{"compound": "amorphous In-Ga-Zn oxide (In:Ga:Zn = 2:3:1)", "system": "O atom (bonded to 1 In and 2 Ga; 2.67 Å from the defect) at an O vacancy (charge 0; the missing O was bonded to 2 In and 1 Ga; nearest metals Ga at 1.5 Å, In at 1.7 Å, In at 2.5 Å, Ga at 2.8 Å and Zn at 3.1 Å)", "method": "LAK on r²SCAN geometries", "remark": "such values missed their lab check; a learned potential made the glass", "C_Q(¹⁷O) [MHz]": 5.18}
{"compound": "Ga-Zn-O in the amorphous phase (Ga:Zn at. ratio 5:1)", "system": "O atom (bonded to 3 Ga; 3.30 Å from the defect) at an O vacancy (charge 0; the missing O was bonded to 3 Ga and 1 Zn; nearest metals Ga at 1.4 Å, Ga at 1.8 Å, Zn at 2.6 Å, Ga at 2.8 Å and Ga at 3.5 Å)", "method": "LAK on r²SCAN geometries", "remark": "such values missed their lab check; a learned potential made the glass; includes a lasting rearrangement of the glass", "C_Q(¹⁷O) [MHz]": 6.66}
{"compound": "In-Zn-O in the amorphous phase (In:Zn at. ratio 5:1)", "system": "O atom (bonded to 4 In; 3.02 Å from the defect) at an O vacancy (charge +2; the missing O was bonded to 2 In and 1 Zn; nearest metals Zn at 2.3 Å, In at 2.5 Å, In at 2.9 Å, Zn at 3.2 Å and In at 3.2 Å)", "method": "LAK on r²SCAN geometries", "remark": "such values missed their lab check; a learned potential made the glass; the sign means little, as η is near 1", "C_Q(¹⁷O) [MHz]": -1.82}
{"compound": "amorphous Ga2O3", "system": "O atom (bonded to 3 Ga; 3.65 Å from the defect) at an O vacancy holding two H (charge 0; as two H on metals; the missing O was bonded to 3 Ga; nearest metals Ga at 1.6 Å, Ga at 2.0 Å, Ga at 2.1 Å, Ga at 3.0 Å and Ga at 3.6 Å)", "method": "HSE06 on r²SCAN geometries", "remark": "such values missed their lab check; a learned potential made the glass", "C_Q(¹⁷O) [MHz]": 5.38}
{"compound": "amorphous 1:4:1 indium-gallium-zinc oxide", "system": "O atom (bonded to 1 In, 2 Ga and 1 Zn at 1.88 to 2.29 Å), pristine, quenched model 5", "method": "r²SCAN with semicore states", "remark": "such values missed their lab check; a learned potential made the glass", "C_Q(¹⁷O) [MHz]": -4.15}
{"compound": "amorphous In-Ga oxide (In:Ga = 1:2)", "system": "O atom (bonded to 1 In and 2 Ga; 3.37 Å from the defect) at an O vacancy holding one H (charge +1; as H on metal; the missing O was bonded to 1 In and 2 Ga; nearest metals Ga at 1.9 Å, In at 2.2 Å, Ga at 2.3 Å, Ga at 3.1 Å and Ga at 3.7 Å)", "method": "LAK on r²SCAN geometries", "remark": "such values missed their lab check; a learned potential made the glass", "C_Q(¹⁷O) [MHz]": 5.09}
{"compound": "In-Zn-O in the amorphous phase (In:Zn at. ratio 1:2)", "system": "O atom (bonded to 2 In and 2 Zn; 3.35 Å from the defect) at an O vacancy (charge 0; the missing O was bonded to 2 In and 2 Zn; nearest metals Zn at 1.7 Å, In at 2.1 Å, In at 2.1 Å, Zn at 2.7 Å and Zn at 3.3 Å)", "method": "LAK on r²SCAN geometries", "remark": "such values missed their lab check; a learned potential made the glass; it may ionize in a larger cell", "C_Q(¹⁷O) [MHz]": -1.33}
{"compound": "amorphous 1:2:1 indium-gallium-zinc oxide", "system": "O atom (bonded to 1 In, 2 Ga and 1 Zn; to 1 In and 2 Ga without the defect; 3.66 Å from the defect) at an O vacancy (charge +2; the missing O was bonded to 2 Ga and 2 Zn; nearest metals Ga at 2.1 Å, Zn at 2.2 Å, Zn at 2.5 Å, Ga at 2.6 Å and Ga at 3.4 Å)", "method": "HSE06 on r²SCAN geometries", "remark": "such values missed their lab check; a learned potential made the glass", "C_Q(¹⁷O) [MHz]": -2.37}